First-principles data

formula	system	functional	remark	In 1s binding energy shift in the initial-state approximation, relative to the In mean in the pristine film [eV]	defect-induced initial-state shift in the In 1s binding energy of the same atom [eV]
amorphous mixed oxide of indium, gallium and zinc in the atomic proportions 3:2:1	In atom (with a share of the trapped electrons; neighbours O at 2.13, 2.21, 2.41 and 2.52 Å; nearest metal In at 2.87 Å; 5.37 Å from the defect) at interstitial H (charge -1; as a hydroxyl; nearest metals Ga at 2.3 Å, Zn at 2.6 Å, In at 2.7 Å, Ga at 2.7 Å and Ga at 3.0 Å)	r2SCAN	not checked against measurements; a learned potential made the glass; it may ionize in a larger cell; metals trap two of the electrons, and in HSE06 such forms are almost never as stable as charge +1; without the cell's charged background, about 0.2 eV higher per unit of positive charge; with the core hole its sign may differ	0.42	-0.16
amorphous InGaO_x (In/Ga = 2/1)	In atom (bonded to 5 O and 1 H; to 6 O without the defect; 2.08 Å from the defect) at an O vacancy holding two H (charge +2; as one H on metal and a hydroxyl; the missing O was bonded to 2 In and 1 Ga; nearest metals Ga at 1.9 Å, In at 2.2 Å, In at 2.2 Å, In at 3.4 Å and In at 3.7 Å)	r2SCAN	not checked against measurements; a learned potential made the glass; without the cell's charged background, about 0.2 eV higher per unit of positive charge; with the core hole its sign may differ	0.64	0.57